DFT results

wurtzite-stannite Cu2HgGeS4, at 4 GPa by HSE06 hybrid DFT -> longest Ge bond length in the first coordination shell 2.213 Å, ΔV/V -4.836 %